Calculated properties

Task: estimate the HSE06 result for an N atom (bonded to 3 Ga at 1.87 to 1.88 Å; 3.6 Å from the defect's centre; 0.8 Å into the GaN from the interface at the N face (000-1) of GaN) at a Si dangling bond (backed by three N) (charge 0; spin moment 1 μB; 1.0 Å into the amorphous Si3N4 from the interface at the N face (000-1) of GaN) in a stack of Si3N4 on the polar faces of GaN (remark: one small model of the interface).
Answer: intrinsic-atomic-orbital (IAO) charge of N (ground state) -0.92 e

Task: estimate the HSE06 result for an N atom (bonded to 3 Si at 1.72 to 1.78 Å; 4.2 Å from the defect's centre; 0.3 Å into the amorphous Si3N4 from the interface) at a Si vacancy (charge -1; spin moment 1 μB; 3.8 Å into the Si from the interface) in a stack of Si3N4 on (001)-oriented Si (remark: one small model of the interface; atoms move off their sites).
Answer: intrinsic-atomic-orbital (IAO) charge of N (ground state) -1.10 e